{"compound": "HfSr₄O₆", "space_group": "#167", "system": "for T = 600 K", "method": "r2SCAN", "frequency below which heat is carried (50%) [cm-1]": 52, "frequency below which heat is carried (90%) [cm-1]": 234}